When gaseous MoOFCl⁻ (doublet, anion of: chlorofluorooxomolybdenum) is calculated with ωB97X-D3(BJ), the Mo-O distance is 1.671 Å, the Mo-F distance is 1.927 Å, the Mo-Cl distance is 2.344 Å, the Cl-Mo-F angle is 118 degrees, the Cl-Mo-O angle is 117 degrees and the F-Mo-O angle is 125 degrees.
We ran ωB97X-D3(BJ) on the transition state of the gas-phase oxygen transfer MoO2Cl2 + CO → MoOCl2 + CO2 (singlet pathway) and found that its Mo-O distance (breaking bond) is 1.80 Å, its Mo-O Mayer bond order (breaking bond) is 1.28, its C-O distance (forming bond) is 1.67 Å and its C-O Mayer bond order (forming bond) is 0.44.
When gaseous MoOF⁺ (triplet, cation of: fluorooxomolybdenum) is calculated with ωB97X-D3(BJ), the Mo-O distance is 1.613 Å, the Mo-F distance is 1.829 Å and the F-Mo-O angle is 129 degrees.
We ran ωB97X-D3(BJ) on the gas-phase reaction MoO2Br2 + Si(OH)(OSiH3)3 → MoO2(OSi(OSiH3)3)Br + HBr (second reactant: a molecular model of a lone silanol; surface modeled: silica) and found that its Mo-O distance (new bond in the first product) is 1.86 Å, its Mo-O Mayer bond order (new bond in the first product) is 0.90, its Hirshfeld charge on the Mo in the first product is 0.93 e, its H-Br distance (new bond in the second product) is 1.42 Å and its H-Br Mayer bond order (new bond in the second product) is 0.99.
When gaseous MoOS2 (name: oxodisulfidomolybdenum) is calculated with ωB97X-D3(BJ), the Mo-O distance is 1.668 Å, the Mo-S distance (center to ligand) is 2.106 Å, the O-Mo-S angle is 110 degrees and the S-Mo-S angle is 110 degrees.
We ran ωB97X-D3(BJ) on gaseous MoO2(NH2)2⁺ (doublet, cation of: diamidodioxomolybdenum) and found that its Mo-O distance (center to ligand) is 1.659 Å, its shortest Mo-N distance (center to ligand) is 1.905 Å, its longest Mo-N distance (center to ligand) is 2.125 Å, its N-Mo-N angle is 106 degrees, its smallest N-Mo-O angle is 106 degrees and its largest N-Mo-O angle is 113 degrees.
We ran ωB97X-D3(BJ) on gaseous MoOF2⁻ (doublet, anion of: difluorooxomolybdenum) and found that its Mo-O distance is 1.679 Å, its Mo-F distance (center to ligand) is 1.932 Å, its F-Mo-F angle is 115 degrees and its F-Mo-O angle is 123 degrees.
When gaseous MoO2Cl(NEt2) (name: chloro(diethylamido)dioxomolybdenum) is calculated with ωB97X-D3(BJ), the Mo-O distance (center to ligand) is 1.675 Å, the Mo-Cl distance is 2.281 Å, the Mo-N distance is 1.888 Å, the Cl-Mo-N angle is 108 degrees, the smallest Cl-Mo-O angle is 110 degrees and the largest Cl-Mo-O angle is 111 degrees.
When gaseous MoO2(NH2) (name: amidodioxomolybdenum) is calculated with ωB97X-D3(BJ), the Mo-O distance (center to ligand) is 1.683 Å, the Mo-N distance is 1.933 Å, the N-Mo-O angle is 119 degrees and the O-Mo-O angle is 116 degrees.
When gaseous MoOClI⁺ (doublet, cation of: chloroiodooxomolybdenum) is calculated with ωB97X-D3(BJ), the Mo-O distance is 1.619 Å, the Mo-Cl distance is 2.175 Å, the Mo-I distance is 2.480 Å, the Cl-Mo-I angle is 114 degrees, the Cl-Mo-O angle is 112 degrees and the I-Mo-O angle is 110 degrees.